Computed values

When the ligand transfer F* + Al(CH3)3 → CH3* + AlF(CH3)2, which hands CH3 to a top Li atom (originally bonded to 5 F) on (100) LiF surface (1.18 nm² supercell) is calculated with r2SCAN+rVV10, the zero-point correction to the adsorption energy before reaction is 0.01 eV. When N_i in 4H-silicon carbide (4H polytype, charge 0, Cs symmetry, local vibrational mode: the highest of 4, mainly a stretch of C-N) is calculated with HSE06 at r2SCAN's lattice, the harmonic wavenumber is 1366 cm-1. When polar orthorhombic (Pca21) Hf0.5Zr0.5O2 with Ti on 6.25% of the cation sites ((111) film at +3% biaxial strain, one quasi-random Hf15Zr15Ti2O64 cell, uniform polarization reversal with the polar and spacer layers swapping roles) is calculated with DFT (LDA) (remark: not checked against measurements), the energy of the reversed state relative to the start, with the dopants left in place is 0.0 meV per formula unit and the spontaneous polarization (half the charge switched along c) is 44.4 μC/cm². When layered hexagonal (held flat) AlN with Be on 12.5% of the cation sites and compensating vacancies on 4.17% of the N sites (stress-free, one quasi-random Al42Be6N46 cell) is calculated with DFT (LDA) (remark: not checked against measurements), the lattice constant a is 3.259 Å and the lattice constant c is 4.073 Å. We ran HSE06 on r2SCAN geometries on an O atom (bonded to 4 In; 3.84 Å from the defect) at an O vacancy holding one H (charge +1; as H on metal; the missing O was bonded to 4 In; nearest metals In at 2.2 Å, In at 2.3 Å, In at 2.5 Å, In at 2.7 Å and Zn at 2.9 Å) in amorphous oxide of In and Zn in the atomic ratio 5:1 (remark: such values missed their lab check; a learned potential made the glass) and found that its quadrupole coupling C_Q of ¹⁷O is 2.42 MHz. When the initial uptake of SiH3Cl with no inhibitor on adsorbate-free Si(100) with dimers buckled in a p(2×2) pattern relative to a-SiO2 (OH coverage 4.1 nm⁻²) (P_prec = 10 Pa) is calculated with transition-state theory on HSE06-D3(BJ)//r2SCAN+rVV10 (no better than guessing on published processes) (remark: r2SCAN+rVV10 missed its lab check on sticking probabilities; first steps on ideal surfaces, not a film's selectivity; one patch of a glass that a learned potential made; the slab has a lower form; this approach missed its lab check on selectivity), the log10 of the uptake rate on bare Si over that on SiO2 (400 °C) is 7.1, the log10 of the uptake rate on bare Si over that on SiO2 (500 °C) is 6.3 and the log10 of the uptake rate on bare Si over that on SiO2 (600 °C) is 5.0. We ran HSE06 on r2SCAN+rVV10 geometries on layered hexagonal (held flat) AlN with B on 4.17% of the cation sites (clamped to the wurtzite phase's (0001) plane at +2% biaxial strain, one quasi-random Al46B2N48 cell) (remark: this method missed its lab check) and found that its theoretical band gap (counting any defect levels) is 4.63 eV. We ran r2SCAN+rVV10 on the reaction N-H* + Ru(tmm)(CO)3 → N-Ru(CO)3(tmm·H)* (Ru(tmm)(CO)3 = tricarbonyl(trimethylenemethane)ruthenium) at a full inhibitor layer of butylamine (bound by BuNH2 → C4H11N*; 1.7 per nm²) on amorphous Si3N4 surface with 4.3 NH2 nm⁻² and 4.3 NH nm⁻² (surface cell area 1.16 nm²) (remark: not checked against measurements; a higher saddle may lie on the way; an unconfirmed saddle; its edge-sharing tetrahedra may be unusually reactive; one patch of a glass that a learned potential made; the slab has a lower form) and found that its transition-state energy (relative to the separated reactants) is 0.50 eV, its activation barrier (from the adsorbed state) is 1.28 eV and its shift of the transition-state energy by the inhibitor (inhibited less uninhibited surface, each at its best site) is 0.12 eV. When Zn_i in c-silicon (lowest-energy configuration for each charge state) is calculated with hybrid DFT (HSE06), the change in formation energy at a hydrostatic volume change of -1.5% (charge 0) is 95 meV, the change in formation energy at a hydrostatic volume change of +1.5% (charge 0) is -94 meV, the change in formation energy at -2% biaxial strain in the (001) plane (charge 0) is 120 meV, the change in formation energy at +2% biaxial strain in the (001) plane (charge 0) is -202 meV, the change in formation energy at -1% strain under uniaxial stress along [110] (charge 0) is 30 meV and the change in formation energy at +1% strain under uniaxial stress along [110] (charge 0) is -45 meV. We ran HSE06 on r2SCAN geometries on a Ga atom (bonded to 4 O at 1.82 to 1.96 Å) in amorphous In-Ga-Zn-O (In:Ga:Zn = 2:1:1) (quenched sample no. 7, free of defects) (remark: such values missed their lab check; a learned potential made the glass) and found that its quadrupole coupling C_Q of ⁷¹Ga is 21.3 MHz. We ran r2SCAN on HSE06 geometries on the C_Si-C_O complex in low quartz (silica) (charge -1, spin 1/2, about C1 symmetry, nucleus: O with 1 C at 1.42 Å and 1 Si at 1.61 Å, 2.41 Å from the atom with the most spin) (remark: this charge is never the stable one; in a test radical the isotropic part was over 25% off the all-electron value) and found that its isotropic ¹⁷O hyperfine coupling a is -25.9 MHz and its axial ¹⁷O hyperfine coupling b (A∥ = a + 2b) is -3.01 MHz. When Cu_i in boron carbide (B4C) in Cm is calculated with DD-RSH-CAM (remark: a lower state may be missing; less sure for a partly filled d or f shell; this method missed its lab check), the transition level above valence band (+1/-1) is 3.06 eV and the transition level below conduction band (+1/-1) is 0.95 eV. When an In atom (neighbours O at 2.10, 2.12, 2.28 and 2.30 Å; nearest metal Ga at 3.22 Å; 2.1 Å from the defect) with the most spin in its sphere at an O vacancy (charge +1; the missing O was bonded to 4 In; nearest metals In at 2.1 Å, In at 2.2 Å, In at 2.6 Å, In at 2.6 Å and In at 3.7 Å) in amorphous In-Ga-Zn-O (In:Ga:Zn = 3:1:1) is calculated with LAK on r2SCAN geometries (remark: not checked against measurements; a learned potential made the glass; the structure isn't a minimum in HSE06; it may ionize in a larger cell; the isotropic part lacks core polarization; this form is never the stable one in HSE06), the isotropic ¹¹⁵In hyperfine coupling is 2439 MHz, the principal ¹¹⁵In hyperfine value (smallest in size) is 2378 MHz, the principal ¹¹⁵In hyperfine value (middle in size) is 2384 MHz and the principal ¹¹⁵In hyperfine value (largest in size) is 2554 MHz. When wz-Al0.75Sc0.25N with a cation-site La concentration of 16.7% ((0001) film, -2% biaxial strain, Al28Sc12La8N48 SQS cell, homogeneous polarization switching via the h-BN-like structure) is calculated with DFT (r2SCAN) (remark: not checked against measurements), the switching barrier is 377.8 meV per formula unit, the energy of the reversed state relative to the start, with the dopants left in place is -7.7 meV per formula unit and the spontaneous polarization (half the charge switched along c) is 114.4 μC/cm². We ran transition-state theory on r2SCAN+rVV10 on the reaction As-As + H2O → As-OH + H-As of one molecule with one As-As bond in As2Se3 in non-crystalline form (at one 2.52 Å bond picked for a low transition state, with the attacked As bonded to 2 Se and 1 As, and the leaving As to 2 Se and 1 As at angles of 86° and 96° to the bond) (remark: not checked against measurements; a learned potential made the glass; other bonds change too; the highest of 2 saddles; no tunnelling or back reaction) and found that its log10 of the prefactor in s⁻¹ (including the zero-point term, 25 °C) is 14.7, its log10 of the rate constant in s⁻¹ (once the molecule is beside the bond, 400 °C) is 8.3, its log10 of the prefactor in s⁻¹ (including the zero-point term, 400 °C) is 13.7, its log10 of the rate constant in s⁻¹ (once the molecule is beside the bond, 900 °C) is 10.4 and its log10 of the prefactor in s⁻¹ (including the zero-point term, 900 °C) is 13.5. We ran PBE0-D3(BJ) on the gas-phase reaction AlBr3(CO) → AlBr3 + CO and found that its Al-C distance to the leaving ligand in the reactant is 2.155 Å, its total Wiberg-Mayer bond order to the leaving ligand is 0.46, its relaxed force constant of the bond that breaks is 68 N/m, its Bader charge on the leaving ligand in the reactant is -0.05 e and its electronic dissociation energy to unrelaxed fragments is 69 kJ/mol. We ran transition-state theory on ωB97M(2)//PBE0-D3(BJ) on the gas-phase reaction TiEt(OMe)3 → TiH(OMe)3 + C2H4 (remark: not checked against measurements) and found that its log10 of the high-pressure rate constant in s⁻¹ (200 °C) is -5.0, its log10 of the high-pressure rate constant in s⁻¹ (300 °C) is -1.9 and its log10 of the high-pressure rate constant in s⁻¹ (400 °C) is 0.4. When the reaction Al(CH3CH(CH2)CH3)2(acac)* → Al(CH3CH(CH2)CH3)(acac)* + CH3CH(CH2)CH3* on Al-terminated θ-CuAl2(001) (acac: acetylacetonate) is calculated with rev-vdW-DF2 (remark: this method puts whole depositions too far uphill), the reaction energy (each species adsorbed separately) is -0.34 eV. We ran r2SCAN + harmonic transition-state theory on interstitial O diffusion in rhodium (Rh) in Fm-3m (exposed to H2O and H2 at 1 bar each, extrapolated from infinite dilution, ignoring compound formation) (remark: this method missed its lab check on diffusivities) and found that its log10 of the permeability in atoms/(m s) (100 °C) is -45.4, its log10 of the permeability in atoms/(m s) (400 °C) is -16.1 and its log10 of the permeability in atoms/(m s) (800 °C) is -2.3. We ran a collision-limit estimate on ωB97M(2)//PBE0-D3(BJ) on the gas-phase reaction Fe(dmap)2 → Fe(dmap) + dmap (dmap: 1-dimethylamino-2-propoxo) (remark: not checked against measurements; the functionals disagree widely; a ground state's spin is unsure) and found that its log10 of an upper bound on the high-pressure rate constant in s⁻¹ (200 °C) is -30.4, its log10 of an upper bound on the high-pressure rate constant in s⁻¹ (300 °C) is -21.4 and its log10 of an upper bound on the high-pressure rate constant in s⁻¹ (400 °C) is -15.0. When the elementary step *Al(CH3)3 + *MoO2Cl2 → *Al(CH3)3Cl + *MoO2Cl on the Mo(110) surface is calculated with harmonic transition-state theory on optB88-vdW//rev-vdW-DF2 (remark: the same calculation in rev-vdW-DF2 missed its lab check on barriers; a pose with a barely broken bond is lower; only an estimate, as no saddle converged), the log10 of the backward rate constant in s⁻¹ (300 °C, per site at unit coverages) is 8.3. We ran binary-encounter-Bethe (BEB) theory on Hartree-Fock orbitals with an ωB97M-V threshold on gaseous Cu(thd) (name: (2,2,6,6-tetramethyl-3,5-heptanedionato)copper) (remark: not checked against measurements; its ionization threshold is unsure; Hartree-Fock's electronic state may differ from DFT's) and found that its total electron-impact ionization cross section at 8 eV is 0.0212 Å², its total electron-impact ionization cross section at 10 eV is 0.440 Å², its total electron-impact ionization cross section at 12 eV is 0.951 Å², its total electron-impact ionization cross section at 15 eV is 2.72 Å², its total electron-impact ionization cross section at 20 eV is 8.28 Å² and its total electron-impact ionization cross section at 30 eV is 17.6 Å². When As_Zr in monoclinic zirconia in P21/c (charge -2, spin 1/2, about C1 symmetry, nucleus: O with 3 Zr at 2.06 to 2.17 Å, 3.34 Å from the atom with the most spin) is calculated with hybrid DFT (HSE06) (remark: this charge is never the stable one), the principal ¹⁷O hyperfine value (smallest in size) is -7.74 MHz, the principal ¹⁷O hyperfine value (middle in size) is -7.92 MHz, the principal ¹⁷O hyperfine value (largest in size) is -16.1 MHz and the core-polarization part of the isotropic ¹⁷O hyperfine coupling is 1.97 MHz. When wz-GaN with a cation-site Lu concentration of 33.3% (single-domain (0001) epitaxial film, -3% biaxial strain, alloy modeled by one Ga32Lu16N48 SQS) is calculated with DFT (LDA) (remark: not checked against measurements), the piezoelectric constant e33 is 0.89 C/m², the piezoelectric constant e31 is -0.61 C/m², the piezoelectric constant e15 is -0.51 C/m² and the piezoelectric constant e31,f of a clamped film is -1.03 C/m².